Relaxed structures from a DFT study of Sc on Si's site next to Si on C's site in SiC (P63mc)

They can include metastable forms and reference structures, such as a clean host or a free molecule. Learned potentials proposed many of the starting structures, and made any amorphous part.

A periodic cell (C199ScSi200, charge +3), relaxed in HSE06:
400
Lattice="15.3638 0 0 -7.6819 13.3055 0 0 0 20.1123" pbc="T T T"
Si 3.073 0 0.007
Si 6.151 0 0.008
Si 9.225 0 0.002
Si 15.361 0 0.003
Si 1.535 2.664 0.003
Si 4.61 2.664 0.004
Si 7.686 2.665 0.004
Si 10.754 2.662 -0.001
Si 13.824 2.663 0
Si -3.074 5.322 -0.001
Si -1.533 7.978 0.002
Si 10.753 7.978 0.004
Si -3.07 10.64 0.008
Si 0.007 10.641 0
Si 9.216 10.642 0.004
C 3.072 0 1.895
C 6.147 -0.001 1.894
C 9.222 0 1.886
C 12.289 0.001 1.883
C 15.362 -0.001 1.891
C 1.536 2.663 1.891
C 4.608 2.663 1.892
C 7.684 2.664 1.888
C 10.754 2.662 1.885
C 13.824 2.663 1.885
C -3.074 5.323 1.885
C -0.001 5.323 1.883
C 3.073 5.325 1.88
C 6.147 5.324 1.882
C 9.218 5.323 1.885
C -1.534 7.98 1.886
C 1.538 7.982 1.882
C 4.61 7.983 1.882
C 7.681 7.982 1.882
C 10.753 7.98 1.888
C -3.071 10.644 1.894
C 0.006 10.641 1.883
C 3.075 10.644 1.882
C 6.143 10.643 1.88
C 9.216 10.644 1.892
Si -0.006 1.778 2.503
Si 3.072 1.776 2.507
Si 6.15 1.778 2.505
Si 9.22 1.774 2.51
Si 12.288 1.775 2.509
Si -1.538 4.437 2.509
Si 1.536 4.443 2.502
Si 4.61 4.443 2.503
Si 7.682 4.438 2.51
Si 10.754 4.436 2.511
Si -3.072 7.095 2.51
Si 0.003 7.096 2.508
Si 3.074 7.098 2.507
Si 6.145 7.097 2.507
Si 9.216 7.094 2.51
Si -4.61 9.751 2.505
Si -1.528 9.752 2.502
Si 1.542 9.754 2.507
Si 4.608 9.755 2.507
Si 7.675 9.753 2.503
Si -6.147 12.418 2.507
Si -3.073 12.419 2.508
Si 0.009 12.414 2.502
Si 3.074 12.416 2.508
Si 6.138 12.415 2.502
C -0.006 1.778 4.398
C 3.071 1.776 4.418
C 6.149 1.776 4.398
C 9.219 1.773 4.404
C 12.288 1.774 4.404
C -1.538 4.438 4.404
C 1.536 4.446 4.394
C 4.609 4.445 4.395
C 7.681 4.437 4.405
C 10.753 4.436 4.405
C -3.072 7.097 4.404
C 0.003 7.097 4.402
C 3.074 7.098 4.401
C 6.145 7.097 4.402
C 9.216 7.096 4.405
C -4.61 9.754 4.398
C -1.525 9.752 4.393
C 1.543 9.754 4.4
C 4.608 9.755 4.401
C 7.673 9.753 4.395
C -6.148 12.42 4.418
C -3.075 12.42 4.419
C 0.01 12.411 4.393
C 3.074 12.416 4.402
C 6.136 12.413 4.394
Si 3.068 0.003 4.989
Si 9.225 -0.001 5.015
Si 12.285 0.001 5.017
Si 15.34 0.001 4.988
Si 1.524 2.682 4.988
Si 4.618 2.68 4.99
Si 7.688 2.666 5.017
Si 10.753 2.663 5.022
Si 13.819 2.666 5.018
Si -0.004 5.327 5.017
Si 3.073 5.33 5.014
Si 6.148 5.327 5.018
Si 9.218 5.322 5.023
Si 12.288 5.323 5.022
Si -1.532 7.978 5.015
Si 1.54 7.982 5.019
Si 4.609 7.983 5.02
Si 7.679 7.979 5.018
Si 10.754 7.976 5.017
Si -3.06 10.626 4.985
Si 0.012 10.638 5.01
Si 3.075 10.642 5.019
Si 6.139 10.641 5.014
Si 9.206 10.627 4.99
Si -1.514 13.304 4.985
C 1.521 2.703 6.878
C 4.617 2.694 6.879
C 7.683 2.663 6.91
C 10.751 2.663 6.912
C 13.82 2.665 6.91
C -3.076 5.325 6.912
C -0.003 5.331 6.907
C 3.072 5.325 6.906
C 6.146 5.328 6.91
C 9.216 5.324 6.913
C -1.529 7.978 6.906
C 1.541 7.982 6.908
C 4.609 7.983 6.91
C 7.677 7.98 6.91
C 10.754 7.982 6.91
C -3.041 10.617 6.872
C 0.012 10.637 6.9
C 3.076 10.642 6.908
C 6.143 10.643 6.906
C 9.194 10.622 6.879
C -1.497 13.292 6.872
C 1.544 13.302 6.906
C 4.6 13.304 6.907
C 7.638 13.298 6.878
C 3.064 0.005 6.994
Si 1.38 0.977 7.439
Si 4.746 0.959 7.431
Si -4.603 11.377 7.431
Si 7.713 0.893 7.526
Si 10.754 0.89 7.537
Si 13.792 0.896 7.536
Si -0.025 3.574 7.536
Si 3.069 3.565 7.525
Si 6.161 3.568 7.534
Si 9.22 3.553 7.54
Si 12.281 3.554 7.539
Si -1.54 6.208 7.537
Si 1.535 6.213 7.537
Si 4.609 6.214 7.537
Si 7.681 6.21 7.54
Si 10.752 6.206 7.54
Si -3.062 8.84 7.526
Si 9.209 8.847 7.534
Si 0.008 8.863 7.534
Si 3.075 8.869 7.538
Si 6.142 8.868 7.537
Si -1.511 11.517 7.508
Si 1.547 11.528 7.534
Si 4.605 11.531 7.537
Si 7.666 11.526 7.525
Si 3.031 0.024 8.893
C 4.638 0.882 9.33
C -4.591 11.509 9.33
C 1.512 0.901 9.377
C 7.693 0.888 9.425
C 10.756 0.891 9.43
C 13.827 0.891 9.43
C -0.003 3.547 9.43
C 3.067 3.542 9.42
C 6.135 3.54 9.432
C 9.21 3.55 9.435
C 12.284 3.553 9.432
C -1.539 6.206 9.43
C 1.535 6.205 9.43
C 4.606 6.207 9.431
C 7.677 6.212 9.435
C 10.749 6.215 9.435
C -3.068 8.86 9.425
C 0.005 8.863 9.428
C 3.075 8.869 9.431
C 6.146 8.874 9.431
C 9.22 8.884 9.432
C -1.511 11.517 9.402
C 1.546 11.531 9.428
C 4.613 11.535 9.43
C 7.685 11.54 9.42
Si 4.594 2.663 10.028
Si -3.02 10.613 10.013
Si 0.029 10.628 10.048
Si 9.209 10.657 10.028
Si -1.483 13.276 10.013
Si 12.286 0.001 10.055
Si 1.533 2.678 10.051
Si 7.679 2.664 10.059
Si 10.748 2.665 10.056
Si 13.815 2.668 10.055
Si -0.003 5.326 10.055
Si 3.07 5.327 10.051
Si 6.14 5.324 10.054
Si 9.213 5.326 10.058
Si 12.285 5.326 10.056
Si -1.525 7.972 10.054
Si 1.543 7.978 10.054
Si 4.609 7.984 10.053
Si 7.678 7.988 10.054
Si 10.751 7.984 10.059
Si 3.081 10.641 10.054
Si 6.14 10.644 10.051
Si 1.552 13.301 10.054
Si 7.666 13.3 10.051
Sc -4.061 12.989 11.084
C 9.219 0.002 11.938
C 12.279 0.008 11.939
C 15.331 0.033 11.939
C 4.557 2.562 11.924
C 1.492 2.673 11.939
C 7.66 2.651 11.943
C 10.738 2.667 11.94
C 13.799 2.678 11.939
C -0.013 5.329 11.939
C 3.064 5.308 11.937
C 6.132 5.304 11.939
C 9.208 5.328 11.942
C 12.278 5.334 11.94
C -4.612 8.007 11.943
C -1.538 7.982 11.938
C 1.54 7.977 11.939
C 4.611 7.982 11.938
C 7.691 8.005 11.939
C 0.011 10.638 11.935
C 3.08 10.645 11.939
C -6.086 10.74 11.924
C -3.061 10.668 11.927
C 6.153 10.659 11.937
C -1.551 13.284 11.927
Si -0.049 1.803 12.582
Si 6.139 1.755 12.589
Si 9.211 1.775 12.576
Si 12.271 1.783 12.575
Si -1.554 4.449 12.575
Si 4.585 4.417 12.574
Si 7.676 4.432 12.575
Si 10.745 4.441 12.574
Si 1.516 4.453 12.579
Si -3.078 7.102 12.576
Si 0.002 7.098 12.575
Si 3.076 7.093 12.572
Si 6.141 7.099 12.574
Si 9.218 7.103 12.575
Si -1.511 9.742 12.569
Si 1.551 9.749 12.574
Si -4.596 9.773 12.589
Si 4.614 9.756 12.572
Si 7.686 9.788 12.574
Si 0.026 12.404 12.569
Si 3.072 12.416 12.575
Si 6.12 12.427 12.579
Si 2.959 1.806 12.67
Si -6.23 12.501 12.671
Si -2.842 12.285 12.888
C -0.011 1.78 14.469
C 3.059 1.769 14.512
C 6.14 1.758 14.475
C 9.215 1.773 14.463
C 12.285 1.777 14.463
C -1.542 4.439 14.463
C 1.532 4.431 14.465
C 4.605 4.419 14.457
C 7.679 4.432 14.462
C 10.751 4.438 14.462
C -3.074 7.1 14.463
C 0.002 7.094 14.463
C 3.076 7.09 14.46
C 6.148 7.095 14.459
C 9.22 7.101 14.462
C -4.598 9.771 14.475
C -1.533 9.752 14.462
C 1.541 9.755 14.461
C 4.616 9.758 14.46
C 7.693 9.769 14.457
C -6.148 12.433 14.512
C 0.006 12.418 14.462
C 3.076 12.418 14.463
C 6.147 12.425 14.465
C -3.023 12.39 14.66
Si 9.229 0.002 15.091
Si 12.288 0.006 15.09
Si 15.345 0.017 15.118
Si 1.512 2.669 15.118
Si 4.614 2.659 15.108
Si 7.685 2.662 15.093
Si 10.75 2.665 15.089
Si 13.813 2.669 15.094
Si -0.006 5.322 15.09
Si 3.07 5.319 15.088
Si 6.146 5.32 15.084
Si 9.217 5.323 15.087
Si 12.285 5.324 15.089
Si -4.608 7.98 15.093
Si -1.533 7.973 15.091
Si 1.54 7.98 15.087
Si 4.611 7.982 15.086
Si 7.684 7.985 15.084
Si -6.142 10.641 15.108
Si 0.009 10.639 15.092
Si 3.078 10.643 15.087
Si 6.147 10.649 15.088
Si -4.606 13.304 15.145
Si 6.197 0.009 15.17
Si -3.054 10.595 15.17
C -0.003 0.005 16.988
C 3.074 -0.001 17.008
C 6.166 0.006 17.024
C 9.221 0.001 16.974
C 12.292 0.002 16.971
C 1.531 2.661 16.988
C 4.61 2.658 16.982
C 7.682 2.661 16.975
C 10.752 2.663 16.971
C 13.823 2.664 16.975
C -0.001 5.321 16.971
C 3.073 5.319 16.969
C 6.143 5.32 16.966
C 9.216 5.323 16.968
C 12.289 5.323 16.971
C -4.609 7.983 16.975
C -1.536 7.981 16.974
C 1.538 7.982 16.968
C 4.61 7.983 16.967
C 7.682 7.986 16.966
C -6.142 10.646 16.982
C -3.068 10.624 17.024
C 0.002 10.643 16.973
C 3.075 10.644 16.968
C 6.149 10.646 16.969
Si 1.532 0.89 17.622
Si 4.616 0.89 17.627
Si 7.699 0.895 17.627
Si 10.757 0.889 17.602
Si 13.821 0.892 17.61
Si 3.072 3.55 17.608
Si -0.007 3.551 17.61
Si 6.148 3.55 17.606
Si 9.219 3.551 17.602
Si 12.287 3.551 17.602
Si -1.537 6.206 17.602
Si 1.536 6.208 17.599
Si 4.609 6.21 17.598
Si 7.681 6.21 17.597
Si 10.752 6.207 17.602
Si -3.071 8.852 17.627
Si 0.003 8.866 17.602
Si 3.074 8.87 17.598
Si 6.145 8.87 17.598
Si 9.218 8.867 17.606
Si -4.608 11.524 17.627
Si -1.526 11.525 17.626
Si 1.541 11.531 17.602
Si 4.61 11.532 17.599
Si 7.68 11.532 17.608
C 1.535 0.888 19.506
C 4.611 0.887 19.509
C 7.689 0.891 19.508
C 10.756 0.889 19.49
C 13.826 0.889 19.497
C -0.002 3.548 19.497
C 3.073 3.548 19.495
C 6.146 3.548 19.495
C 9.218 3.55 19.491
C 12.289 3.549 19.491
C -1.537 6.207 19.49
C 1.536 6.208 19.488
C 4.61 6.209 19.487
C 7.681 6.21 19.486
C 10.753 6.208 19.491
C -3.072 8.862 19.508
C 0.001 8.868 19.49
C 3.074 8.87 19.488
C 6.146 8.87 19.487
C 9.219 8.87 19.495
C -4.608 11.53 19.509
C -1.532 11.529 19.507
C 1.539 11.532 19.49
C 4.61 11.532 19.488
C 7.682 11.532 19.495
Si 12.29 0 20.11
Si -0.001 5.323 20.11
Si 3.073 5.325 20.107
Si 6.146 5.325 20.108
Si 9.217 5.323 20.11
Si 1.538 7.982 20.108
Si 4.609 7.983 20.107
Si 7.68 7.982 20.108
Si 3.075 10.643 20.108
Si 6.143 10.643 20.107

A periodic cell (C199ScSi200, charge +1), relaxed in HSE06:
400
Lattice="15.3638 0 0 -7.6819 13.3055 0 0 0 20.1123" pbc="T T T"
Si 9.222 0.003 -0.001
Si 12.291 0.002 -0.001
Si -1.537 2.662 -0.001
Si 7.684 2.662 -0.001
Si 10.755 2.662 -0.001
Si -3.073 5.32 -0.001
Si 9.218 5.32 -0.002
Si 3.074 10.645 -0.002
C 3.072 0.002 1.878
C 6.15 0.003 1.88
C 9.222 0.002 1.884
C 12.291 0.002 1.884
C 15.362 0.001 1.882
C -1.537 2.662 1.885
C 1.535 2.662 1.884
C 4.61 2.661 1.883
C 7.684 2.662 1.885
C 10.755 2.662 1.886
C -3.073 5.322 1.885
C -0.001 5.321 1.883
C 3.072 5.321 1.882
C 6.144 5.32 1.882
C 9.218 5.321 1.884
C -1.534 7.977 1.875
C 1.537 7.982 1.882
C 4.607 7.981 1.882
C 7.679 7.977 1.876
C 10.754 7.98 1.879
C -3.068 10.645 1.879
C 0.009 10.646 1.874
C 3.075 10.644 1.883
C 6.14 10.644 1.875
C 9.215 10.643 1.879
Si -0.002 1.775 2.51
Si 3.072 1.777 2.504
Si 6.148 1.777 2.508
Si 9.22 1.776 2.512
Si 12.291 1.775 2.512
Si -1.537 4.435 2.512
Si 1.535 4.436 2.509
Si 4.607 4.435 2.508
Si 7.681 4.435 2.511
Si 10.754 4.435 2.512
Si -3.072 7.095 2.505
Si 0.002 7.094 2.506
Si 3.072 7.094 2.509
Si 6.141 7.092 2.506
Si 9.216 7.094 2.505
Si -4.609 9.754 2.491
Si -1.522 9.752 2.484
Si 1.541 9.756 2.506
Si 4.608 9.755 2.507
Si 7.671 9.751 2.488
Si -6.147 12.422 2.498
Si -3.07 12.425 2.494
Si 0.005 12.419 2.503
Si 3.075 12.419 2.51
Si 6.143 12.417 2.505
C -0.003 1.774 4.402
C 3.071 1.781 4.399
C 6.148 1.777 4.401
C 9.22 1.776 4.405
C 12.291 1.775 4.405
C -1.538 4.437 4.406
C 1.533 4.438 4.401
C 4.606 4.437 4.399
C 7.681 4.437 4.404
C 10.754 4.438 4.406
C -3.072 7.1 4.401
C 0.003 7.095 4.401
C 3.071 7.094 4.402
C 6.138 7.091 4.397
C 9.214 7.098 4.399
C -1.508 9.748 4.364
C 7.661 9.744 4.37
C -4.606 9.759 4.382
C 1.545 9.755 4.398
C 4.607 9.753 4.399
C -6.147 12.421 4.393
C -3.068 12.428 4.387
C 0.008 12.418 4.395
C 3.075 12.418 4.402
C 6.142 12.414 4.396
Si -3.035 10.639 4.936
Si 3.073 0.014 4.999
Si 6.158 0.003 5.009
Si 9.224 0.002 5.021
Si 12.291 0 5.022
Si 15.355 -0.001 5.013
Si -1.538 2.662 5.026
Si 1.531 2.668 5.018
Si 4.611 2.667 5.017
Si 7.684 2.664 5.024
Si 10.756 2.663 5.025
Si -3.074 5.324 5.022
Si -0.002 5.323 5.023
Si 3.07 5.321 5.023
Si 6.141 5.32 5.021
Si 9.216 5.323 5.022
Si -1.529 7.984 5.003
Si 1.539 7.983 5.02
Si 4.605 7.98 5.02
Si 7.669 7.977 5.006
Si 10.751 7.985 5.003
Si 0.015 10.645 5.007
Si 3.077 10.644 5.019
Si 6.139 10.641 5.012
Si 9.189 10.63 4.952
C -3.002 10.635 6.799
C 9.171 10.622 6.821
C 3.074 0.021 6.927
C 6.168 0.001 6.893
C 9.229 0.003 6.909
C 12.291 0.001 6.909
C -1.538 2.665 6.913
C 1.532 2.672 6.897
C 4.609 2.669 6.896
C 7.684 2.668 6.912
C 10.757 2.668 6.913
C -3.075 5.333 6.912
C -0.006 5.331 6.913
C 3.067 5.321 6.91
C 6.138 5.321 6.908
C 9.215 5.33 6.912
C -4.616 7.994 6.905
C -1.529 7.991 6.904
C 1.536 7.985 6.91
C 4.602 7.979 6.908
C 7.661 7.973 6.898
C 0.022 10.646 6.9
C 3.081 10.642 6.906
C 6.141 10.639 6.905
C 7.668 13.299 6.895
Si -4.599 11.496 7.226
Si 1.488 0.913 7.538
Si 4.66 0.91 7.537
Si 7.701 0.896 7.541
Si 10.761 0.894 7.541
Si 13.82 0.89 7.543
Si 3.07 3.545 7.539
Si -0.004 3.557 7.544
Si 6.144 3.55 7.544
Si 9.22 3.554 7.541
Si 12.292 3.555 7.541
Si -1.54 6.219 7.534
Si 1.534 6.21 7.539
Si 4.602 6.205 7.54
Si 7.669 6.201 7.537
Si 10.751 6.213 7.534
Si -3.064 8.882 7.457
Si 0.01 8.879 7.529
Si 3.072 8.871 7.538
Si 6.13 8.867 7.535
Si 9.181 8.857 7.499
Si -1.497 11.544 7.512
Si 1.559 11.538 7.535
Si 4.61 11.534 7.536
Si 7.67 11.532 7.519
Si -4.469 10.564 9.236
C 4.76 0.945 9.378
C 7.745 0.912 9.433
C 10.768 0.903 9.433
C 13.794 0.897 9.435
C 1.396 0.955 9.375
C 3.07 3.541 9.429
C -0.02 3.588 9.434
C 6.151 3.562 9.435
C 9.227 3.564 9.433
C 12.291 3.569 9.433
C 1.529 6.215 9.432
C 4.599 6.206 9.433
C 7.664 6.194 9.431
C 10.748 6.22 9.431
C -1.567 6.268 9.432
C 9.15 8.817 9.429
C -0.007 8.893 9.43
C 3.063 8.872 9.433
C 6.121 8.867 9.432
C -3.199 9.017 9.395
C 1.601 11.545 9.43
C 4.608 11.538 9.431
C 7.629 11.543 9.428
C -1.355 11.588 9.421
Sc -4.598 13.066 9.882
Si 1.519 2.663 10.048
Si 4.618 2.653 10.05
Si 9.253 0.015 10.06
Si 12.284 0.008 10.06
Si 15.331 0.032 10.057
Si 6.217 0.064 10.057
Si -1.541 2.674 10.055
Si 7.693 2.68 10.055
Si 10.76 2.674 10.056
Si -3.079 5.334 10.06
Si -0.013 5.349 10.058
Si 3.065 5.312 10.054
Si 6.131 5.314 10.059
Si 9.206 5.324 10.058
Si 7.618 7.941 10.065
Si -1.527 8.024 10.073
Si 1.535 7.979 10.059
Si 4.589 7.973 10.059
Si 10.694 7.951 10.087
Si 3.097 10.643 10.06
Si 6.105 10.64 10.062
Si 0.112 10.66 10.065
Si 8.957 10.547 10.228
Si -2.672 10.747 10.312
C 6.161 0.004 11.949
C 9.23 0.003 11.946
C 12.291 0 11.945
C -1.539 2.665 11.941
C 1.533 2.654 11.937
C 4.607 2.65 11.94
C 7.686 2.666 11.942
C 10.757 2.667 11.942
C -3.076 5.332 11.943
C -0.007 5.328 11.941
C 3.067 5.316 11.94
C 6.137 5.316 11.944
C 9.216 5.329 11.943
C -4.615 7.994 11.95
C -1.546 8.003 11.946
C 1.533 7.984 11.943
C 4.601 7.978 11.945
C 3.08 10.644 11.946
C 7.677 13.301 11.947
C 7.665 7.977 11.952
C 0.023 10.646 11.955
C 6.139 10.639 11.951
C 9.171 10.623 12.048
C -4.606 13.269 12.043
C -3.003 10.644 12.089
Si 3.069 1.746 12.565
Si -0.001 1.774 12.572
Si 6.148 1.781 12.575
Si 9.222 1.779 12.573
Si 12.292 1.776 12.573
Si -1.539 4.436 12.573
Si 1.533 4.425 12.568
Si 4.601 4.422 12.571
Si 7.677 4.436 12.574
Si 10.752 4.438 12.574
Si -3.076 7.097 12.583
Si 0.003 7.092 12.574
Si 3.068 7.086 12.574
Si 6.13 7.082 12.581
Si 9.204 7.094 12.585
Si 7.64 9.734 12.637
Si -4.608 9.76 12.605
Si 1.555 9.755 12.585
Si 4.604 9.751 12.582
Si -6.149 12.431 12.614
Si 0.015 12.427 12.585
Si 3.079 12.419 12.579
Si 6.143 12.419 12.58
Si -3.065 12.456 12.637
Si -1.479 9.745 12.659
C -0.002 1.771 14.465
C 3.071 1.779 14.469
C 6.148 1.775 14.467
C 9.22 1.775 14.464
C 12.291 1.774 14.463
C -1.539 4.436 14.462
C 1.533 4.433 14.46
C 4.606 4.431 14.462
C 7.681 4.436 14.464
C 10.754 4.438 14.463
C -3.072 7.101 14.469
C -0.002 7.095 14.463
C 3.07 7.092 14.463
C 6.14 7.09 14.469
C 9.216 7.099 14.47
C -1.51 9.747 14.518
C 7.665 9.744 14.505
C -4.604 9.76 14.483
C 1.544 9.755 14.471
C 4.608 9.753 14.47
C -6.159 12.413 14.498
C -3.055 12.422 14.512
C 0.007 12.417 14.474
C 3.075 12.417 14.468
C 6.143 12.414 14.471
Si 3.071 0.005 15.095
Si 6.157 0.006 15.106
Si 9.224 0.003 15.09
Si 12.291 0.001 15.089
Si 15.357 0 15.099
Si -1.536 2.66 15.085
Si 1.537 2.659 15.086
Si 4.605 2.659 15.087
Si 7.683 2.662 15.087
Si 10.756 2.662 15.086
Si -3.073 5.321 15.087
Si 0 5.318 15.084
Si 3.07 5.316 15.084
Si 6.141 5.315 15.087
Si 9.217 5.321 15.088
Si -4.61 7.983 15.097
Si -1.53 7.973 15.109
Si 1.538 7.98 15.089
Si 4.605 7.978 15.09
Si 7.673 7.972 15.105
Si -3.061 10.646 15.11
Si 0.019 10.648 15.111
Si 3.077 10.644 15.092
Si 6.135 10.644 15.104
Si 9.21 10.642 15.105
C 3.072 0 16.98
C 6.153 0.003 16.985
C 9.222 0.002 16.974
C 12.291 0.001 16.973
C 15.359 0.001 16.98
C -1.537 2.661 16.971
C 1.534 2.66 16.972
C 4.61 2.659 16.973
C 7.684 2.662 16.972
C 10.755 2.662 16.97
C -3.073 5.322 16.971
C 0 5.32 16.969
C 3.071 5.319 16.969
C 6.144 5.318 16.971
C 9.218 5.321 16.971
C -4.609 7.981 16.977
C -1.535 7.977 16.984
C 1.536 7.981 16.971
C 4.607 7.98 16.972
C 7.68 7.976 16.982
C -3.07 10.642 16.986
C 0.008 10.647 16.986
C 3.074 10.644 16.975
C 6.141 10.644 16.982
C 9.217 10.64 16.984
Si 1.535 0.888 17.602
Si 4.61 0.887 17.603
Si 7.687 0.89 17.605
Si 10.757 0.889 17.601
Si 13.826 0.889 17.603
Si 0 3.546 17.599
Si 3.072 3.545 17.598
Si 6.145 3.545 17.6
Si 9.219 3.547 17.6
Si 12.291 3.547 17.599
Si -1.536 6.203 17.603
Si 1.536 6.206 17.599
Si 4.607 6.205 17.599
Si 7.68 6.202 17.603
Si 10.754 6.206 17.601
Si -3.072 8.867 17.607
Si 0.003 8.868 17.604
Si 3.073 8.869 17.601
Si 6.142 8.868 17.603
Si 9.217 8.866 17.606
Si -4.609 11.532 17.605
Si -1.532 11.534 17.607
Si 1.543 11.535 17.606
Si 4.607 11.534 17.604
Si 7.68 11.532 17.605
C 1.535 0.887 19.492
C 4.611 0.887 19.492
C 7.686 0.889 19.494
C 10.756 0.889 19.491
C 13.826 0.889 19.493
C -0.001 3.547 19.49
C 3.072 3.547 19.49
C 6.146 3.546 19.491
C 9.22 3.548 19.491
C 12.291 3.548 19.49
C -1.536 6.204 19.491
C 1.536 6.207 19.489
C 4.608 6.207 19.489
C 7.681 6.204 19.491
C 10.755 6.206 19.49
C -3.072 8.868 19.494
C 0.002 8.869 19.492
C 3.072 8.87 19.49
C 6.144 8.868 19.491
C 9.217 8.867 19.493
C -4.609 11.531 19.493
C -1.533 11.532 19.493
C 1.541 11.535 19.492
C 4.608 11.534 19.492
C 7.68 11.531 19.492
Si -0.002 0.001 20.109
Si 3.072 0.001 20.106
Si 6.149 0.002 20.108
Si 1.536 2.661 20.109
Si 4.609 2.661 20.109
Si 0 5.32 20.11
Si 3.072 5.32 20.109
Si 6.144 5.319 20.109
Si -1.535 7.978 20.105
Si 1.537 7.981 20.109
Si 4.608 7.981 20.109
Si 7.68 7.978 20.105
Si 10.754 7.979 20.108
Si -3.071 10.645 20.106
Si 0.006 10.646 20.105
Si 6.142 10.644 20.105
Si 9.217 10.644 20.106
